DFT results

Compound, Space group, System, Method, Result
Fe2TiO5, Cc, transition: Néel, "r2SCAN+U fit to orders, Monte Carlo", Néel temperature by the fit to orders 379 K
CsBiMn4Cl6, F-43m, -, r2SCAN+U+rVV10, formation energy -1.28 eV per atom
YAuSn, R3m, -, r2SCAN+rVV10, density 9.23 g/cm³; energy above competing phases 32 meV/atom; cohesive energy 4.81 eV/atom; states at Fermi level 0.08 per eV per atom
MgMnGe2O6, C2/c, -, r2SCAN+U, formation energy -2.21 eV per atom
KV2SiO6, Cc, -, r2SCAN+U, volume 12.3 Å³ per atom
GdNiAs, F-43m, -, r2SCAN, largest atomic moment 7.00 μB; magnetisation 0.00 T; lead of parallel spins over the best other order -4 meV per magnetic atom
LaAlH6, R-3m, -, r2SCAN+rVV10, density 3.73 g/cm³; energy above competing phases -52 meV/atom; cohesive energy 3.19 eV/atom
thallium lead iodide (TlPbI3), Cmcm, -, HSEsol, formation energy -0.69 eV per atom
K3BeF5, P-43m, -, HSE06, magnetic moment 0.00 μB per atom
RaBa2Ac2Sb2Se3, R3m, -, r2SCAN+rVV10, density 6.26 g/cm³; cohesive energy 4.71 eV/atom
cesium chromium triiodide (CsCrI3), Pbcn, -, r2SCAN+rVV10, largest altermagnetic splitting 0.01 eV; mean altermagnetic splitting 0.001 eV; lead of the best altermagnetic order over the best other 2.9 meV per magnetic atom
Rb2ZnCrF6, P4/mmm, -, HSE06, computed band gap 3.34 eV
cesium lithium tungstate (CsLiWO4), F-43m, -, HSE06, volume 21.7 Å³ per atom
CsKFe2O4, P2_1, -, r2SCAN, density 4.24 g/cm³; energy above competing phases 8 meV/atom; cohesive energy 4.57 eV/atom
La3SbSe3, P222_1, -, HSEsol, volume 27.2 Å³ per atom
Yb4As2O, I4/mmm, -, r2SCAN, formation energy -1.89 eV per atom